First-principles data

## beta-Si3N4(0001) surface (P6_3/m, hexagonal), 7.2-Å-thick slab
non-SCC DFTB (tight binding) results
surface energy: 1.6 J/m2
observed: Si3N4 (phase not stated): mean surface energy = 1.8 J/m² (powder, clean, not oxidised)

## Si3CGe2(100) surface (I-4m2, tetragonal), 5.4-Å-thick slab
rev-vdW-DF2 results
remark: doubtful: it includes the strain energy of another functional's geometry
surface energy: 1.2 J/m2

## ZnTe (F-43m), (110) surface, 8.7 Å film
WC results
remark: doubtful: it includes the strain energy of another functional's geometry
surface energy: 0.4 J/m2
observed: surface energy = 0.56 J/m² ((110) face, fracture energy, fracture experiments)

## SrGaAl2Si(11-20) surface (P-3m1, trigonal), 4.2-Å-thick slab
PET-MAD-S 1.6 (machine-learned potential) results
surface energy: 0.8 J/m2

## Ba2P(10-11) surface (R-3m, rhombohedral), 11.7-Å-thick slab
SevenNet-0 (machine-learned potential) results
surface energy: 0.3 J/m2

## alpha-cristobalite GeO2 (P41212), (100) surface, 7.4 Å film
PET-MAD-S 1.6+D3(BJ) (machine-learned potential) results
surface energy: 0.7 J/m2

## InGaAsSb (P3m1), (11-20) surface, 4.4 Å film
PET-OMAD-S (machine-learned potential) results
surface energy: 0.3 J/m2

## CoCu4(100) surface (C2/m, monoclinic), 11.0-Å-thick slab
PBEsol results
surface energy: 2.1 J/m2

## In5P2AsSb2 (Cm), (010) surface, 6.5 Å film
PBEsol results
surface energy: 0.6 J/m2

## Nb3Mo4(110) surface (C2/m, monoclinic), 8.7-Å-thick slab
PBE results
remark: doubtful: it includes the strain energy of another functional's geometry
surface energy: 2.8 J/m2

## AuCuSb(010) surface (Pmm2, orthorhombic), 14.7-Å-thick slab
LDA results
remark: doubtful: it includes the strain energy of another functional's geometry
surface energy: 1.0 J/m2

## CuPt-ordered Ga0.5Al0.5As(11-20) surface, 6.0-Å-thick slab
PET-OMAD-S+D3(BJ) (machine-learned potential) results
surface energy: 1.0 J/m2

## GdYN2(110) surface (P4/mmm, tetragonal), 9.8-Å-thick slab
MACE-MPA-0 (machine-learned potential) results
surface energy: 1.0 J/m2

## rock salt RbH(110) surface (Fm-3m, cubic), 12.6-Å-thick slab
TPSS results
remark: doubtful: it includes the strain energy of another functional's geometry
surface energy: 0.2 J/m2

## SnGeSb2Te5(010) surface (Cm, monoclinic), 9.3-Å-thick slab
r2SCAN results
remark: doubtful: it includes the strain energy of another functional's geometry
surface energy: 0.2 J/m2

## ordered Zr0.5Ti0.5O2(100) surface (I-4m2, tetragonal), 7.8-Å-thick slab
SevenNet-l3i5+D3(BJ) (machine-learned potential) results
surface energy: 0.9 J/m2

## ScVSi2 (Pmn21), (100) surface, 7.2 Å film
rSCAN results
remark: doubtful: it includes the strain energy of another functional's geometry
surface energy: 1.8 J/m2

## GaAl5N6(10-10) surface (P31m, trigonal), 14.1-Å-thick slab
LDA results
remark: doubtful: it includes the strain energy of another functional's geometry
surface energy: 2.6 J/m2

## ordered CdSe0.25Te0.75(11-20) surface (R3m, rhombohedral), 11.5-Å-thick slab
PET-MAD-S 1.6 (machine-learned potential) results
surface energy: 0.3 J/m2

## GaSb(001) surface (Pa-3, cubic), 7.5-Å-thick slab
LDA results
remark: doubtful: it includes the strain energy of another functional's geometry
surface energy: 0.5 J/m2

## Be2YN2Br (P-6m2), (11-20) surface, 9.4 Å film
PBEsol results
remark: doubtful: it includes the strain energy of another functional's geometry
surface energy: -0.4 J/m2

## PdNiAu2(110) surface (P4/mmm, tetragonal), 6.2-Å-thick slab
RPBE results
remark: doubtful: it includes the strain energy of another functional's geometry
surface energy: 1.3 J/m2

## NaAsF6(001) surface (Fm-3m, cubic), 8.1-Å-thick slab
PBEsol+D3 results
surface energy: 0.2 J/m2

## Cd2ZnS3(100) surface (C2, monoclinic), 18.0-Å-thick slab
PBEsol results
surface energy: 0.5 J/m2